DFT results

GFN1-xTB (tight binding) predicts that Al6P5As (Pmm2) has a compression modulus of 70 GPa.
GGA-PBEsol predicts that potassium thallium fluoride (K<sub>4</sub>TlF<sub>5</sub>) (I4, No. 79) has a compression modulus of 34 GPa.
Stillinger-Weber (force field) predicts that CdHg3SeTe3 (Amm2) has a compression modulus of 45 GPa.
MACE-MPA-0 (machine-learned potential) gives rubidium lanthanum scandium sulfide (Rb<sub>2</sub>LaScS<sub>4</sub>) (P2/m, No. 10) a compression modulus of 40 GPa.
GGA-PBEsol predicts that Ti4NbWAl6 (C2/m) has a compression modulus of 138 GPa.
GGA-PBEsol predicts that NbWSiC<sub>3</sub> (P3m1, No. 156) has a compression modulus of 226 GPa.
PET-OMAD-S (machine-learned potential) gives Hf<sub>2</sub>WAl<sub>3</sub> intermetallic (R-3m, No. 166) a compression modulus of 141 GPa.
rigid-ion Morse (force field) predicts that Ba3Sc4O9 (R-3) has a compression modulus of 130 GPa.
DFT-LDA gives KLi<sub>2</sub>AsS<sub>4</sub> (I-42m, No. 121) a compression modulus of 34 GPa.
GGA-PBEsol gives La2ScGa2 (Immm) a compression modulus of 55 GPa.
PET-OMat-S+D3(BJ) (machine-learned potential) gives Al<sub>2</sub>GaP<sub>3</sub>Ge<sub>3</sub>S<sub>3</sub> (P31m, No. 157) a compression modulus of 37 GPa.
HSE gives zirconium titanium silicide (ZrTi<sub>2</sub>Si<sub>2</sub>) (P4/mbm, No. 127) a compression modulus of 149 GPa.